Simulation summary

tantalum monosulfide (space group P-6m2) | r2SCAN | formation energy: -0.80 eV/atom
Ca4S3 (space group R-3m) | optB86b-vdW | formation energy: -1.95 eV/atom
Ag2Ga2TeS3 (space group C2) | r2SCAN | formation energy: -0.54 eV/atom
HgSnS (space group P21/m) | r2SCAN+rVV10 | formation energy: -0.26 eV/atom
ZnNi5Fe4 (space group C2/m) | r2SCAN | formation energy: -0.10 eV/atom
RbCO2N5 (space group Cc) | r2SCAN | formation energy: -0.14 eV/atom
Fe15Ti16Sb (space group Fm-3m) | r2SCAN | formation energy: -0.22 eV/atom
SrNi2BiSb (space group P21/m) | r2SCAN | formation energy: -0.45 eV/atom
SnSi4Te4Se (space group R3m) | vdW-DF-cx | formation energy: 0.05 eV/atom
luzonite Ga3AlAs4 (space group P-43m) | r2SCAN | formation energy: -0.49 eV/atom
Mg3Li2Si2 (space group R3m) | r2SCAN+rVV10 | formation energy: -0.24 eV/atom
thorium (space group Fm-3m) | r2SCAN+D4 | formation energy: 0.00 eV/atom